Computed values

Within r²SCAN+rVV10, the coincidence interface of B20 CoSi(001) with O-terminated α-quartz SiO2(0001) (matched at 8:7 surface cells, rotated by 0°, SiO2 strained by 2.9% and 1.8%) (remark: not checked against measurements; an idealized interface; a lower structure may exist; the partner has distorted; the bare oxygen-rich face may have a lower form; the interface was relaxed in a higher electronic state; its electronic or magnetic state is unsure) is found to have a cleavage energy within the CoSi, with the interfacial CoSi layer remaining attached of 3.73 J m-2.

the coincidence interface of B20 CoSi(001) with Ru(0001) (matched at 5:15 surface cells, rotated by 11.6°, Ru strained by 2.5% and -1.4%) was studied in RPBE (remark: not checked against measurements; an idealized interface; the interface was relaxed in a higher electronic state; its electronic or magnetic state is unsure), where its cleavage energy within the CoSi, with the interfacial CoSi layer remaining attached equals 2.93 J m-2.

Within RPBE, the coincidence interface of B20 CoSi(001) with TiN(001) (matched at 4:9 surface cells, rotated by 0°, TiN strained by -2.4% and -2.4%) (remark: not checked against measurements; an idealized interface; the interface was relaxed in a higher electronic state; its electronic or magnetic state is unsure) is found to have a cleavage energy within the CoSi, with the interfacial CoSi layer remaining attached of 2.45 J m-2.